With r2SCAN shifted to the HSE06 gap, we obtain for FrRh$_5$S$_8$ (C2/m) a n$_∞$ of 3.63, a high-frequency relative permittivity of 13.1, a n(589 nm) of 4.96, a long-wavelength refractive-index anisotropy of 0.366, an optical birefringence at 589 nm of 1.812 and a direct absorption edge (α = 1 μm⁻¹) of 1.71 eV.
Calculations on C7H7NO6Sr (P-1) with r2SCAN+rVV10 shifted to the HSE06 gap yield a n$_∞$ of 1.70, a high-frequency relative permittivity of 2.88, a n(589 nm) of 1.73, a long-wavelength refractive-index anisotropy of 0.273, an optical birefringence at 589 nm of 0.303 and a V-number of 30.
With r2SCAN shifted to the HSE06 gap + SOC, we obtain for K$_2$BiWO$_4$(PO$_4$) (Ibca) a n$_∞$ of 1.80, a high-frequency relative permittivity of 3.25, a n(589 nm) of 1.84, a long-wavelength refractive-index anisotropy of 0.037, an optical birefringence at 589 nm of 0.039 and a V-number of 30.
With r2SCAN shifted to the HSE06 gap, we obtain for Ba$_2$PtAmO$_6$ (C2/m) a n$_∞$ of 2.41, a high-frequency relative permittivity of 5.79, a n(589 nm) of 2.74, a long-wavelength refractive-index anisotropy of 0.043, an optical birefringence at 589 nm of 0.162 and a direct absorption edge (α = 1 μm⁻¹) of 2.18 eV.
Calculations on Bi$_2$CuSbSe$_5$ (Cmc2$_1$) with r2SCAN+rVV10 shifted to the HSE06 gap yield a n$_∞$ of 4.22, a high-frequency relative permittivity of 17.8, a n(589 nm) of 4.93, a long-wavelength refractive-index anisotropy of 0.481, an optical birefringence at 589 nm of 0.538 and a direct absorption edge (α = 1 μm⁻¹) of 0.79 eV.
Calculations on NaMgP (P4/nmm) with r2SCAN shifted to the HSE06 gap yield a n$_∞$ of 2.44, a high-frequency relative permittivity of 5.96, a n(589 nm) of 2.67, a long-wavelength refractive-index anisotropy of 0.065, an optical birefringence at 589 nm of 0.094 and a direct absorption edge (α = 1 μm⁻¹) of 2.59 eV.
With r2SCAN shifted to the HSE06 gap, we obtain for ilmenite-type LiNbO3 (R-3) a n$_∞$ of 2.06, a high-frequency relative permittivity of 4.24, a n(589 nm) of 2.11, a long-wavelength refractive-index anisotropy of 0.239, an optical birefringence at 589 nm of 0.262 and a V-number of 32. When LiNbO3 (R3c) is measured, the refractive index is 2.2 (at 1060 nm, 298 K), the electronic permittivity is 4.5 (single crystal, at 1060 nm, square of refractive index at 1.06 um) and the size of the birefringence is 0.09 (single crystal, at 589 nm).
Calculations on BaOs(PO$_4$)$_2$ (C2/m) with r2SCAN shifted to the HSE06 gap yield a n$_∞$ of 1.83, a high-frequency relative permittivity of 3.36, a n(589 nm) of 1.92, a long-wavelength refractive-index anisotropy of 0.033, an optical birefringence at 589 nm of 0.088 and a direct absorption edge (α = 1 μm⁻¹) of 2.28 eV.
Calculations on C$_5$H$_2$Cl$_2$N$_4$ (P2$_1$2$_1$2$_1$) with r2SCAN+rVV10 shifted to the HSE06 gap yield a n$_∞$ of 1.83, a high-frequency relative permittivity of 3.33, a n(589 nm) of 1.88, a long-wavelength refractive-index anisotropy of 0.270, an optical birefringence at 589 nm of 0.290 and a V-number of 21.
With r2SCAN+rVV10 shifted to the HSE06 gap, we obtain for CsKZrS$_3$ (C2/c) a n$_∞$ of 2.10, a high-frequency relative permittivity of 4.39, a n(589 nm) of 2.22, a long-wavelength refractive-index anisotropy of 0.152, an optical birefringence at 589 nm of 0.214 and a V-number of 11.
Calculations on K3AuO (Pm-3m) with r2SCAN+rVV10 shifted to the HSE06 gap yield a n$_∞$ of 2.05, a high-frequency relative permittivity of 4.20, a n(589 nm) of 2.16, a direct absorption edge (α = 1 μm⁻¹) of 1.52 eV, a calculated absorption onset relative to the band gap of 0.07 eV and a direct absorption edge (α = 10 μm⁻¹) of 2.37 eV.
With r2SCAN shifted to the HSE06 gap, we obtain for LiGd(CO3)2 (C2/c) a n$_∞$ of 1.68, a high-frequency relative permittivity of 2.81, a n(589 nm) of 1.69, a long-wavelength refractive-index anisotropy of 0.138, an optical birefringence at 589 nm of 0.143 and a V-number of 77.
With r2SCAN+rVV10 shifted to the HSE06 gap, we obtain for K$_2$Pb$_2$Te$_2$Se (C2/m) a n$_∞$ of 2.80, a high-frequency relative permittivity of 7.82, a n(589 nm) of 3.15, a long-wavelength refractive-index anisotropy of 0.596, an optical birefringence at 589 nm of 0.851 and a direct absorption edge (α = 1 μm⁻¹) of 1.41 eV.
With r2SCAN shifted to the HSE06 gap, we obtain for ScWN$_3$ (P2$_1$/m) a n$_∞$ of 2.67, a high-frequency relative permittivity of 7.10, a n(589 nm) of 2.87, a long-wavelength refractive-index anisotropy of 0.220, an optical birefringence at 589 nm of 0.296 and a V-number of 9.1.
Calculations on Li$_2$SnTeO$_6$ (Pnn2) with r2SCAN shifted to the HSE06 gap yield a n$_∞$ of 1.84, a high-frequency relative permittivity of 3.39, a n(589 nm) of 1.87, a long-wavelength refractive-index anisotropy of 0.075, an optical birefringence at 589 nm of 0.078 and a V-number of 42.
With r2SCAN+rVV10 shifted to the HSE06 gap, we obtain for Rb$_4$Cu$_2$SbP (Amm2) a n$_∞$ of 2.46, a high-frequency relative permittivity of 6.03, a n(589 nm) of 2.91, a long-wavelength refractive-index anisotropy of 0.328, an optical birefringence at 589 nm of 0.555 and a direct absorption edge (α = 1 μm⁻¹) of 2.35 eV.